{"compound": "aqueous Si–Sn oxidation reaction between H2O2 and the Si(OH)3–SnH3 molecular cluster model of SiGeSn", "system": "3 further explicit waters, etchant at 1 mol/L, multistep oxidation", "method": "ωB97M-V/SMD//B3LYP-D4", "remark": "this method missed its lab check; the vibrations don't confirm a saddle", "E_el(TS1, Si-O formation) − E_el(separated reactants) [kJ/mol]": -8.3}
{"compound": "Ga–Sb bond cleavage in GaCl2(H2O)-SbH2 (a cluster model of GaSb) by HBr in aqueous solution", "system": "3 further explicit waters, etchant at 1 mol/L, its parts already together, a path on which the metal first binds the new group", "method": "ωB97M-V/SMD//B3LYP-D4", "remark": "this method missed its lab check; includes the metal's uptake of water; the metal may hold too few waters", "electronic energy of the first transition state relative to the separated reactants (Ga-Br forms and Ga-O breaks) [kJ/mol]": -21.0, "ΔE_elec(separated reactants → IM1, bond unbroken, new metal-bound group other than H2O) [kJ/mol]": -60.7, "relative electronic energy of TS2 (H transfer, separated reactants as zero) [kJ/mol]": 22.2, "electronic energy, with respect to the isolated reactants, of the second intermediate with the bond unbroken and a new group other than H2O bound to the metal centre [kJ/mol]": -10.7, "relative electronic energy of TS3 (Ga-Sb scission, separated reactants set to zero) [kJ/mol]": 2.0, "E_el(product complex) − E_el(separated reactants) [kJ/mol]": -50.1}
{"compound": "the aqueous oxidation of the Ge-Si bond of GeH(GeH3)(SiH3)-SiH3 (a cluster model of SiGe) by H2O2", "system": "3 further explicit waters, etchant at 1 mol/L, multistep oxidation", "method": "ωB97M-V/SMD//B3LYP-D4", "remark": "this method missed its lab check; no saddle was found, so a constrained structure stands in for it", "electronic energy of the first transition state relative to the separated reactants (Si-O forms, Ge-Si breaks and 2 H transfers) [kJ/mol]": 66.2}
{"compound": "Si–F bond scission by OH⁻(aq) in the Si(SiH3)3–F cluster representing a halogen-etched Si surface", "system": "1 further explicit water, etchant at 1 mol/L, associative path", "method": "ωB97M-V/SMD//B3LYP-D4", "remark": "this method missed its lab check; no saddle was found, so a constrained structure stands in for it; with so few waters the separated reactants lie too high, so the etchant seems too reactive", "ΔE_elec of TS1 (Si–O formation, H transfer) vs. separated reactants [kJ/mol]": -21.0}
{"compound": "the aqueous oxidation of the Ge-Si bond of GeH(SiH3)F-SiH3 (a cluster model of SiGe) by HO2⁻", "system": "3 further explicit waters, etchant at 1 mol/L, multistep oxidation", "method": "ωB97M-V/SMD//B3LYP-D4", "remark": "this method missed its lab check; no saddle was found, so a constrained structure stands in for it", "E_el(TS1, Ge-O formation) − E_el(separated reactants) [kJ/mol]": -32.5}
{"compound": "the aqueous cleavage of the Ge-O bond of GeH2(SiH3)-OH (a cluster model of SiGe) by HF2⁻", "system": "3 further explicit waters, etchant at 1 mol/L, associative path", "method": "ωB97M-V/SMD//B3LYP-D4", "remark": "this method missed its lab check; no saddle was found, so a constrained structure stands in for it", "E_el(TS1, Ge-F formation) − E_el(separated reactants) [kJ/mol]": -3.9, "relative electronic energy of TS3 (Ge-O scission, separated reactants set to zero) [kJ/mol]": -30.0}
{"compound": "cleavage by aqueous OH⁻ of the P–O bond in the PSG cluster model PO(OH)2-OPO(OH)2", "system": "3 further explicit waters, etchant at 1 mol/L, dissociative path", "method": "ωB97M-V/SMD//B3LYP-D4", "remark": "this method missed its lab check; no saddle was found, so a constrained structure stands in for it", "electronic energy of the first transition state relative to the separated reactants (P-O breaks and 3 H transfers) [kJ/mol]": -80.5, "electronic energy of TS2 (P–O bond formation) relative to separated reactants [kJ/mol]": -80.6}
{"compound": "the aqueous cleavage of the Si-N bond of SiF3-NH2 (a cluster model of silicon nitride) by F⁻", "system": "3 further explicit waters, etchant at 1 mol/L, associative path", "method": "ωB97M-V/SMD//B3LYP-D4", "remark": "this method missed its lab check; no saddle was found, so a constrained structure stands in for it", "E_el(TS1, Si-F formation) − E_el(separated reactants) [kJ/mol]": -27.7}
{"compound": "the aqueous oxidation of the Si-Si bond of Si(SiH3)3-SiH3 (a cluster model of silicon) by HO2⁻", "system": "3 further explicit waters, etchant at 1 mol/L, multistep oxidation", "method": "ωB97M-V/SMD//B3LYP-D4", "remark": "this method missed its lab check", "E_el(TS1, Si-O formation) − E_el(separated reactants) [kJ/mol]": -27.5, "electronic energy of the first intermediate relative to the separated reactants (with the bond whole) [kJ/mol]": -42.9, "E_elec of the Si–Si cleavage transition state TS2 relative to the sum of the isolated reactant energies [kJ/mol]": -28.9, "electronic energy of the second intermediate relative to the separated reactants (with the bond broken and nothing in its place) [kJ/mol]": -54.3, "electronic energy of the third transition state relative to the separated reactants (Si-O forms, O-O breaks and H transfer) [kJ/mol]": -25.7, "E_el(product complex) − E_el(separated reactants) [kJ/mol]": -525.4}
{"compound": "the aqueous cleavage of the Si-F bond of Si(SiH3)3-F (a cluster model of silicon after a halogen's etch) by water", "system": "6 further explicit waters, in pure water, associative path", "method": "ωB97M-V/SMD//B3LYP-D4", "remark": "this method missed its lab check; no saddle was found, so a constrained structure stands in for it", "E_el(TS1, Si-O formation) − E_el(separated reactants) [kJ/mol]": -13.2}
{"compound": "Ge–Si bond cleavage in Ge(SiH3)(OH)2-SiH3 (a cluster model of SiGe) by H3PO4 in aqueous solution", "system": "3 further explicit waters, etchant at 1 mol/L, direct path with no adduct", "method": "ωB97M-V/SMD//B3LYP-D4", "remark": "this method missed its lab check; no saddle was found, so a constrained structure stands in for it", "electronic energy of the first transition state relative to the separated reactants (Ge-O forms, Ge-Si breaks and H transfer) [kJ/mol]": 92.7}
{"compound": "Ge–O bond cleavage in GeCl3-OGeH3 (a cluster model of GeO2) by HF2⁻ in aqueous solution", "system": "3 further explicit waters, etchant at 1 mol/L, associative path", "method": "ωB97M-V/SMD//B3LYP-D4", "remark": "this method missed its lab check; no saddle was found, so a constrained structure stands in for it", "E_el(TS1, Ge-F formation) − E_el(separated reactants) [kJ/mol]": -17.0}
{"compound": "Ge–O bond cleavage in GeH3-OH by F⁻ in aqueous solution", "system": "3 further explicit waters, etchant at 1 mol/L, associative path", "method": "ωB97M-V/SMD//B3LYP-D4", "remark": "this method missed its lab check; no saddle was found, so a constrained structure stands in for it", "E_el(TS1, Ge-F formation) − E_el(separated reactants) [kJ/mol]": -11.1, "electronic energy of the second transition state (Ge–O bond breaking with hydrogen transfer) with respect to the isolated reactants [kJ/mol]": 37.1}
{"compound": "aqueous cleavage of the Si-Br bond of Si(SiH3)3-Br (a cluster model of silicon after a halogen's etch) by water (helped by F⁻)", "system": "3 further explicit waters, etchant at 1 mol/L, associative path", "method": "ωB97M-V/SMD//B3LYP-D4", "remark": "this method missed its lab check; no saddle was found, so a constrained structure stands in for it", "E_el(TS1, Si-O formation) − E_el(separated reactants) [kJ/mol]": -29.8}
{"compound": "aqueous cleavage of the Ge-O bond of GeH(GeH3)2-OH (a cluster model of germanium) by HF with H3O⁺", "system": "3 further explicit waters, etchant at 1 mol/L, its parts already together, associative path", "method": "ωB97M-V/SMD//B3LYP-D4", "remark": "this method missed its lab check; a structure keeps a stray imaginary mode", "ΔE_elec of TS1 (Ge–F formation, H transfer) vs. separated reactants [kJ/mol]": -47.2}
{"compound": "Si–Cl bond-breaking reaction in the aqueous acid hydrolysis of SiH3-Cl by H3O⁺", "system": "3 further explicit waters, etchant at 1 mol/L, associative path", "method": "ωB97M-V/SMD//B3LYP-D4", "remark": "this method missed its lab check; no saddle was found, so a constrained structure stands in for it; probably too high, as the hydronium must stay beside the bond", "E_el(TS1, Si-O formation) − E_el(separated reactants) [kJ/mol]": -1.5}
{"compound": "the aqueous oxidation of the Ge-Ge bond of GeH(GeH3)F-GeH3 (a cluster model of germanium) by HO2⁻", "system": "3 further explicit waters, etchant at 1 mol/L, multistep oxidation", "method": "ωB97M-V/SMD//B3LYP-D4", "remark": "this method missed its lab check; no saddle was found, so a constrained structure stands in for it", "E_el(TS1, Ge-O formation) − E_el(separated reactants) [kJ/mol]": -31.4}
{"compound": "the aqueous oxidation of the Si-H bond of Si(GeH3)F2-H (a cluster model of SiGe) by HO2⁻", "system": "3 further explicit waters, etchant at 1 mol/L, multistep oxidation", "method": "ωB97M-V/SMD//B3LYP-D4", "remark": "this method missed its lab check; no saddle was found, so a constrained structure stands in for it", "E_el(TS1, Si-O formation) − E_el(separated reactants) [kJ/mol]": -29.3}
{"compound": "Si–Si bond cleavage by water in the Si cluster model SiH2(OH)-SiF3 in the aqueous phase", "system": "3 further explicit waters, in pure water, associative path", "method": "ωB97M-V/SMD//B3LYP-D4", "remark": "this method missed its lab check; the vibrations don't confirm a saddle", "E_el(TS1, Si-O formation) − E_el(separated reactants) [kJ/mol]": -20.5}
{"compound": "breaking of the silicon-silicon bond in SiH2F-SiH3 (a molecular model of silicon) by the OH⁻ ion in water", "system": "3 further explicit waters, etchant at 1 mol/L, associative path", "method": "ωB97M-V/SMD//B3LYP-D4", "remark": "this method missed its lab check; no saddle was found, so a constrained structure stands in for it", "ΔE_elec of TS1 (Si–O formation, H transfer) vs. separated reactants [kJ/mol]": -20.9}